Within r²SCAN+rVV10, the reaction Si-CH3 + H2 → Si-H + CH4 of one molecule with one Si-CH3 bond in porous carbon-doped oxide (SiCOH) with a methyl-to-silicon ratio of 2:3 (Si27C18O45H54 supercell) (in the product state for a single 1.84 Å bond selected for its low transition-state energy, attacked Si coordinated by 3 O and 1 C, leaving C by 3 H and 1 Si at 110°, 111° and 111° to that bond) (remark: the glass is a bond-switching model) is found to have an interatomic distance from the attacked Si center to the attacking H of the reacting molecule of 1.47 Å.